Simulation summary

## cubic magnesium cadmium telluride (Mg3CdTe4) (P-43m, cubic), substitutional arsenic impurity at the magnesium site, atomically ordered alloy
DD-RSH-CAM results
distance from the As atom to its nearest neighbour, Te (charge 0): 2.78 Å
displacement of the As atom from the lattice site (charge 0): 0.64 Å
distance from the As atom to its nearest neighbour, Te (charge -1): 2.80 Å
displacement of the As atom from the lattice site (charge -1): 1.09 Å
distance from the As atom to its nearest neighbour, Te (charge -2): 2.64 Å
displacement of the As atom from the lattice site (charge -2): 2.08 Å